[LAK on r²SCAN geometries] InGaZnO4 (amorphous), O atom (bonded to 2 In, 1 Ga and 1 Zn; 3.43 Å from the defect) at interstitial H (charge -1; as a hydroxyl; nearest metals Zn at 2.4 Å, Ga at 2.7 Å, In at 2.8 Å, In at 2.9 Å and Zn at 3.3 Å) (remark: such values missed their lab check; a learned potential made the glass; metals trap two of the electrons, and in HSE06 such forms are almost never as stable as charge +1; includes a lasting rearrangement of the glass): ¹⁷O quadrupolar coupling constant C_Q = 2.18 MHz